platinum(IV) selenide, freestanding sheet, +0.75% in-plane biaxial strain
functional: PBE
remark: doubtful: it includes the strain energy of another functional's geometry
energy relative to the unstrained cell: -3.652 meV/atom

Ge2SbAsTe5 (P3m1), under biaxial strain of +1.5% in the (0001) plane, other dimensions fixed
functional: rev-vdW-DF2
energy relative to the unstrained cell: 4.201 meV/atom
mean in-plane stress, positive in tension: 1.529 GPa

Ag5PS4Cl2 (Amm2), sheared by +1.12% between the [001] and [100] axes
functional: PBEsol
energy relative to the unstrained cell: 0.105 meV/atom
shear stress: 0.152 GPa

PtHfSe4 (P2/m), (100) plane strained biaxially by +1.6%
functional: PBE+D3(BJ)
energy relative to the unstrained cell: 3.850 meV/atom
mean in-plane stress, positive in tension: 1.775 GPa